[LAK on r2SCAN geometries] amorphous ternary oxide containing gallium and zinc in a mole ratio of 2 to 1, Ga atom (with a share of the trapped electrons; neighbours O at 1.83, 1.83 and 2.00 Å; nearest metal Ga at 2.42 Å; 1.48 Å from the defect) at an O vacancy with one H 3.6 Å away (charge -1; as H on metal; the missing O was bonded to 2 Ga and 1 Zn; the metals nearest to the vacant site are Ga at 1.5 Å, Ga at 1.6 Å, Zn at 2.1 Å, Ga at 3.2 Å and Ga at 3.2 Å) (remark: such values missed their lab check; a learned potential made the glass; metals trap two of the electrons; includes a lasting rearrangement of the glass): quadrupole coupling C_Q of ⁷¹Ga = 27.3 MHz, field-gradient asymmetry η = 0.86
[hybrid DFT (HSE06)] GaN (gallium nitride), (Mn_{Ga} + S_{N}) complex, in its lowest form at each charge (remark: the pair may not be bound; a doubtful electronic state; not checked against measurements): change in formation energy at a hydrostatic volume change of -1.5% (charge +2, Fermi level at the valence band top) = 226 meV, change in formation energy at -2% biaxial strain in the (001) plane (charge +2, Fermi level at the valence band top) = 512 meV, change in formation energy at +2% biaxial strain in the (001) plane (charge +2, Fermi level at the valence band top) = -419 meV, change in formation energy at -1% strain under uniaxial stress along [100] in the most favourable orientation (charge +2, Fermi level at the valence band top) = 141 meV, change in formation energy at +1% strain under uniaxial stress along [100] in the most favourable orientation (charge +2, Fermi level at the valence band top) = -74 meV